indium (In), thin (111)-oriented layer, about 9 Å thick, with Ag for the outermost In
functional: revPBE
work function: 3.9 eV